Formula & System & Functional & Remark & Harmonic wavenumber (intensity-weighted mean) [cm-1] & Harmonic wavenumber with D in place of H [cm-1] \\
\hline
SiO$_2$(101) (α-cristobalite, 4.9 single silanols/nm²) & band of the antisymmetric deformation of CH3 bonded to Si (6 modes per cell) at the reacting site before the step O-SiMe3* + AlMe2(OiPr) → O-AlMe(OiPr)* + SiMe4 (earlier: SiMe3(NMe2) binds at O-H and loses NMe2 as HNMe2), 1.6 nm² cell & r²SCAN+rVV10 & such values missed their lab check in r2SCAN+rVV10 & 1456 & 1049 \\